Simulation summary

The (010) surface plane of In11 La5 Ni6 [Cmmm] (terminated by 3 In over In) was studied in DFT-r2SCAN, where its isotropic part of the surface stress tensor (positive for tension) equals 1.5 N/m.
Within DFT-r2SCAN, the (001) surface plane of Al1 Cr1 La3 S7 [P21] (terminated by S over S and La) is found to have an isotropic part of the surface stress tensor (positive for tension) of 1.3 N/m.